With DFT (r2SCAN), we obtain for Hf at the [1-10] Σ19 (116) symmetric tilt grain boundary in bcc Mo (substituting for Mo 3.1 Å from the boundary plane, one solute atom per 0.61 nm²) (remark: this method missed its lab check) an E_seg relative to a substitutional site in bulk Mo (negative if bound) of -0.18 eV.
Calculations on Hf at the coincidence boundary between Mo (001) and TiN (001) (one solute atom per 0.79 nm², matched at 8:9 surface cells, rotated by 45°, TiN strained by -0.7% and -0.7%) with RPBE (remark: not checked against measurements; an idealized interface, with no sites tried inside the TiN) yield an energy change on moving the solute from a substitutional site in bulk Mo to the most stable segregation site of -1.18 eV.